{"formula": "(100)-oriented CsCl-type NiAl surface ending in a layer of Al and carrying one Ni adatom per simulation cell", "case": "surface unit cell of area 131 Å²", "xc": "PBEsol + Boltzmann transport", "remark": "the same calculation in r2SCAN missed its lab check on pure metals", "diffuseness 1 - p of electron scattering (share of drift momentum lost, 0 if specular)": 0.229, "added resistivity times thickness per surface of a thick film [μΩ cm nm]": 2.62, "diffuse-scattering cross-section per defect [Å²]": 27.0, "rise in resistivity times thickness over the clean surface's, scaled to one defect per nm² [μΩ cm nm]": 3.10}
{"formula": "bare Pnma-NiSi(010) (shortest cell edge along b)", "case": "Si atom (in SiH3; bonded to 3 H, and to 2 Ni and Si of the surface) of reacted SiH3Cl (split into SiH3 (on Ni and Si) and Cl (on Si)), coverage 0.89 × 10¹⁴ cm⁻²", "xc": "PBEsol ΔSCF on r²SCAN+rVV10 geometries", "remark": "not checked against measurements; the thin slab distorts; the surface is metastable, as it has a lower form; other products may be lower", "core-level Si 2p3/2 binding-energy shift (relative to Si bonded to 3 H and Cl in gaseous SiH3Cl, after adding the adsorbate-free surface's work function) [eV]": -3.11}
{"formula": "gaseous AsH(NHMe)", "case": "name: hydrido(methylamido)arsenic", "xc": "ωB97M-V//ωB97X-D3(BJ)", "remark": "not checked against measurements", "adiabatic electron affinity [eV]": 0.85}
{"formula": "amorphous In-Ga-Zn-O (In:Ga:Zn = 1:1:2)", "case": "O atom (neighbours Zn at 1.83 Å (which has 3 O), Ga at 1.85 Å (4 O), Zn at 1.95 Å (5 O); 3.5 Å from the defect) at an O vacancy holding one H (charge +1; as H on metal; the missing O was bonded to 1 Ga and 2 Zn; nearest metals Ga at 1.8 Å, Zn at 2.0 Å, Zn at 2.5 Å, Zn at 3.5 Å and Zn at 3.7 Å)", "xc": "DFT (r2SCAN)", "remark": "not checked against measurements; a learned potential made the glass; without the cell's charged background, about 0.2 eV higher per unit of positive charge; with the core hole its sign may differ", "initial-state O 1s binding-energy shift (relative to its element's mean in the defect-free film) [eV]": -0.17, "initial-state O 1s binding-energy shift (relative to the same atom without the defect) [eV]": 0.42}
{"formula": "unfunctionalized TiN(100)", "case": "ordered monolayer of the amine C12H27N (R-NH2 → RNH2*, R = dodecyl), areal density 3.2 nm⁻², 2-molecule supercell", "xc": "rev-vdW-DF2", "number of gauche bonds in the tails [per cell]": 0, "mean number of bonds to the surface [per molecule]": 1, "mean bond length from the molecule's N to the surface's Ti [Å]": 2.31}
{"formula": "bare Cu(111)", "case": "full inhibitor layer of (dimethylamino)trimethylsilane (bound by SiMe3(NMe2) → SiC5H14N* + ½ H2), 1.48 nm² cell, 2.7 molecules per nm²", "xc": "r²SCAN+rVV10", "remark": "the full layer is unfavourable at 200 °C and 100 Pa; the full layer's count is a toss-up; this layer may not form", "mean length of the C-Cu bonds to the surface [Å]": 2.17, "mean length of the N-Cu bonds to the surface [Å]": 2.19, "mean Bader charge of a molecule's largest adsorbed fragment [e]": -0.25, "change in the cell's dipole moment from the uninhibited surface (positive if its positive end points outward) [e Å]": 1.52}
{"formula": "non-crystalline In-Ga oxide of metal composition In:Ga = 1:2", "case": "O atom (bonded to 2 In and 1 Ga; 2.82 Å from the defect) at interstitial H (charge +1; as a hydroxyl; nearest metals Ga at 2.5 Å, In at 2.6 Å, In at 2.6 Å, In at 2.9 Å and In at 2.9 Å)", "xc": "HSE06 on r²SCAN geometries", "remark": "such values missed their lab check; a learned potential made the glass; includes a lasting rearrangement of the glass", "quadrupole coupling C_Q of ¹⁷O [MHz]": 4.50}
{"formula": "H₂O₂ on Si(100)(2×1) with a single OH and a single H on each dimer, the OH groups aligned on one side of the row", "case": "coverage 0.85 per nm², reacted: split into 2 × OH (on Si), 1 O-O bond opened", "xc": "ωB97M-V//r²SCAN+rVV10", "remark": "not checked against measurements; other products may be lower", "reactive adsorption energy from the gas (negative if exothermic) [eV]": -6.46}
{"formula": "NiSi₂", "case": "A-type step on the (111) surface, unreconstructed fluorite lattice, single-height step modelled by a stepped (113) surface, terraces 5.5 Å across capped by a whole Si-Ni-Si triple layer, third most favourable edge in PBEsol with chemical potentials halfway between their limits, 4-coordinate Ni as the most undercoordinated atom, 1 Si atom missing per repeat compared with the bulk and terraces", "xc": "r²SCAN+rVV10 on rescaled PBEsol geometries", "remark": "this method missed its lab check", "step formation energy per period (chemical potentials midway between the pure elements' limits) [meV]": 1020, "step formation energy per length (chemical potentials midway between the pure elements' limits) [meV/Å]": 268.2, "step formation energy per period (Ni-rich, at pure Ni's chemical potential) [meV]": 748, "step formation energy per period (Si-rich, at pure Si's chemical potential) [meV]": 1291}
{"formula": "HfN", "sg": "Fm-3m", "case": "Al migration by the vacancy mechanism, on N's site, paired with a vacancy of N", "xc": "RPBE on r²SCAN geometries", "remark": "not checked against measurements; activation energies built on it missed their lab check", "migration barrier (in all three dimensions) [eV]": 2.66, "top of the highest hop in which the guest moves (above the lowest guest-vacancy pair) [eV]": 2.66}
{"formula": "[Ba(H₂PO₄)(H₂O)₈]⁺(aq)", "case": "tricapped trigonal prismatic, singlet, ligand bound by 1 phosphoryl O, protonated at phosphoryl O ×2; ligand, in any protonation state: phosphate", "xc": "B3LYP-D4/C-PCM with no outer waters", "O-H bond length of the most positive H [Å]": 0.973, "zero-point energy [kJ/mol]": 594.2, "coordination number of Ba": 9}
{"formula": "dissociative attachment process e + SiH₂FBr → Br + SiH₂F⁻ in the gas phase", "xc": "r²SCAN-D4//ωB97X-D3(BJ)", "remark": "not checked against measurements", "thermochemical threshold energy at 0 K [eV]": 2.76}
{"formula": "gaseous Co(CO)(NO)(PH3)", "case": "name: carbonyl(nitrosyl)(phosphine)cobalt", "xc": "ωB97M-V//ωB97X-D3(BJ)", "remark": "not checked against measurements; spin-contaminated; not a one-electron transition, so may not be a spectrum's first strong band", "vertical ionization energy [eV]": 7.15}
{"formula": "Ta(NH₂)Cl₃ adsorbed on the N termination of epsilon-TaN(101̄1)", "xc": "rev-vdW-DF2", "remark": "some starts fell apart, so it may be short-lived", "longest N-H bond length within the adsorbate [Å]": 1.03}
{"formula": "an O vacancy near the interface of amorphous Al2O3 on amorphous InGaZn4O7", "case": "3.8 Å into the amorphous InGaZn4O7 from interface 2, at a site bonded to 1 Ga + 1 In + 1 Zn", "xc": "hybrid DFT (HSE06)", "remark": "one site in one model; a metastable level; this method missed its lab check", "transition level above valence band of amorphous InGaZn4O7 (+1/0) [eV]": 1.40, "transition level below conduction band of amorphous InGaZn4O7 (+1/0) [eV]": 1.07, "transition level above valence band of amorphous Al2O3 (+1/0) [eV]": 1.61, "transition level below conduction band of amorphous Al2O3 (+1/0) [eV]": 3.82}
{"formula": "amorphous In-Ga-Zn-O (In:Ga:Zn = 3:1:2)", "case": "Ga atom (bonded to 4 O; 3.85 Å from the defect) at an O vacancy holding two H (charge 0; as two H on metals; the missing O was bonded to 2 In, 1 Ga and 1 Zn; nearest metals In at 2.1 Å, In at 2.1 Å, Ga at 2.3 Å, Zn at 2.8 Å and Ga at 3.3 Å)", "xc": "LAK on r²SCAN geometries", "remark": "such values missed their lab check; a learned potential made the glass; includes a lasting rearrangement of the glass", "quadrupole coupling C_Q of ⁷¹Ga [MHz]": -12.8}
{"formula": "InGaZnO₄ with an amorphous structure", "case": "Ga atom (bonded to 5 O; to 6 O without the defect; 2.34 Å from the defect) at an O vacancy (charge +2; the missing O was bonded to 2 In and 2 Ga; nearest metals Ga at 2.2 Å, In at 2.3 Å, Ga at 2.3 Å, In at 2.7 Å and Zn at 3.0 Å)", "xc": "DFT (r2SCAN)", "remark": "such values missed their lab check; a learned potential made the glass; includes a lasting rearrangement of the glass", "quadrupole coupling C_Q of ⁷¹Ga [MHz]": 17.7, "field-gradient asymmetry η": 0.65}
{"formula": "reaction Rh(MeCp)(chd)(g) + 1/2 chd(g) → Rh(s) + 5/2 C6H6(g) + 2 H2(g)", "case": "chd: 1,3-cyclohexadiene", "xc": "ωB97M(2) with measured sublimation enthalpies", "remark": "the same calculation in ωB97M-V missed its lab check", "reaction enthalpy at 298 K [eV]": -0.20}
{"formula": "a single Ru adatom on Mo(110) with W in a quarter of its top layer", "xc": "DFT-PBEsol", "remark": "the same calculation in r2SCAN+rVV10 missed its lab check on metal adatoms; the added element's arrangement is assumed", "adsorption energy from the free atom (negative if bound) [eV]": -7.353}
{"formula": "vacancy-compensated Cd-doped HfO₂ in the antipolar Pbca structure, 3.12% Cd on cation sites, 1.56% V_O on O sites", "case": "unstressed, disorder represented by a single Hf₃₁CdO₆₃ quasirandom cell", "xc": "DFT-PBEsol", "remark": "not checked against measurements", "shortest edge of the pseudocubic cell [Å]": 4.992, "middle edge of the pseudocubic cell [Å]": 5.065, "longest edge of the pseudocubic cell [Å]": 5.222}
{"formula": "TiSi₂", "sg": "Fddd", "case": "vacancy-assisted Au migration, substituting for Si, as a complex with a vacant Si site, axes ordered a < b < c", "xc": "PBEsol on r²SCAN geometries", "remark": "not checked against measurements; activation energies built on it missed their lab check", "migration barrier (within the (001) plane) [eV]": 1.31, "upper bound on the migration barrier (in all three dimensions) [eV]": 1.34, "top of the highest hop in which the guest moves (above the lowest guest-vacancy pair) [eV]": 1.06}
{"formula": "HF-induced Ge-H cleavage in GeH(GeH₃)₂-H (Ge cluster model, aqueous)", "case": "2 more waters included explicitly, 1 mol dm⁻³ etchant, proceeds directly with no adduct", "xc": "ωB97M-V/SMD//B3LYP-D4", "remark": "this method missed its lab check; ωB97M-V's barriers for Ge and SiGe are far above those from measured etch rates", "gas-phase electronic part of the Gibbs energy barrier at 25 °C [kJ/mol]": 153.2, "continuum solvation part of the Gibbs energy barrier at 25 °C [kJ/mol]": -44.0, "zero-point part of the Gibbs energy barrier at 25 °C [kJ/mol]": -4.3, "thermal enthalpy part of the Gibbs energy barrier at 25 °C [kJ/mol]": 0.6, "entropic (-TΔS) part of the Gibbs energy barrier at 25 °C [kJ/mol]": 48.3}
{"formula": "antipolar Pbca-HfO₂ with 6.25% of the host cations replaced by silicon", "case": "Hf₃₀Si₂O₆₄ SQS supercell, one configuration, matched to the polar phase's (111) plane at -1% biaxial strain, own lowest-energy orientation", "xc": "DFT-PBEsol", "remark": "not checked against measurements", "shortest edge of the pseudocubic cell [Å]": 4.965, "middle edge of the pseudocubic cell [Å]": 5.014, "longest edge of the pseudocubic cell [Å]": 5.182}
{"formula": "unsupported 6-cation-layer Hf₀.₅Zr₀.₅O₂ (010) slab cleaved from the monoclinic P21/c phase", "case": "alternating Hf and Zr planes, 2 O adsorbed as peroxide on each surface per 27 Å² cell", "xc": "r²SCAN+rVV10", "remark": "not checked against measurements", "mean cation Bader charge in cation layer 1 (counted from the surface, mean of both faces) [e]": 2.64, "mean cation Bader charge in cation layer 2 (counted from the surface, mean of both faces) [e]": 2.66, "mean cation Bader charge in cation layer 3 (counted from the surface, mean of both faces) [e]": 2.66}